Calculated properties

formula, system, method, remark, ground-state QTAIM charge of Mo [e], Bader charge of Mo with the core hole (hole charge included) [e]
"Mo(110)-(2×1)-O (θ = 1/2, 3-fold hollow sites)", "surface Mo atom (bonded to 2 O and 10 Mo, and to C of the adsorbate; 1.0 Å below the adsorbate-free surface's top heavy atom) beside reacted HfCp2Me2 (split into C11H13Hf (on O) and CH3 (on Mo)), 0.89 nm⁻² coverage", r²SCAN on r²SCAN+rVV10 geometries, other products may be lower, 0.68, 0.23